First-principles data

Ti<sub>2</sub>NbMoC<sub>4</sub> in R-3m
functional: DFT-PBEsol
volume: 10.2 Å³ per atom